Task: estimate the PBEsol result for the (100) surface of Sc3Ga2N5 (space group C2/m) (4.5 Å film).
Answer: mean nearest-neighbour distance 1.961 Å, distance between the top and bottom atomic planes of the slab 3.309 Å and shortest nearest-neighbor distance 1.858 Å

Q: What does PBE give for ordered Mg$_{0.5}$Zn$_{0.5}$Se (space group No. 156)?
A: The average electron effective mass is 0.13 m₀.

Q: What does RPBE give for trigonal F$_{6}$GeK$_{2}$(10-10) surface (4.9 Å thin film)?
A: The computed smallest direct gap is 6.204 eV.

Task: estimate the r²SCAN result for cadmium substituting for aluminum (Cd$_\text{Al}$) (site 3 of 4) in Al$_{5}$W$_{3}$ (space group No. 47) (dopant: Cd, 10%).
Answer: near-Fermi-level density of states (DOS, window half-width ≈ 0.4 eV) 0.547 states/eV per atom